Simulation summary

compound	space group	system	theory	remark	result
orthorhombic PdSiSe3	Pnnm, No. 58	-	r2SCAN+rVV10	-	bulk modulus 42 GPa
trigonal Si5O(AsO4)6	P-31c, No. 163	-	r2SCAN meta-GGA	-	bulk modulus 81 GPa
triclinic NaCa3Mn4HSi8O23	P1, No. 1	(110) slab	r2SCAN+U	may be polar	surface energy per unit area 0.88 J/m^2
inverse trirutile Cr2WO6	P42/mnm	-	a learned potential, on slabs that it relaxed and DFT didn't	-	⟨γ⟩_Wulff (MLIP-relaxed slabs, not DFT-relaxed) 1.66 J/m^2; fractional contribution of the dominant facet family to the Wulff surface area, using MLFF-relaxed rather than DFT-relaxed slabs 36 %; flatness of the Wulff construction from slabs optimized with a machine-learned interatomic potential and not with DFT 1; elongation of the equilibrium crystal shape from slabs relaxed with a machine-learned potential rather than DFT 1.3; equilibrium morphology sphericity (slabs optimised by ML potential, not by DFT) 0.94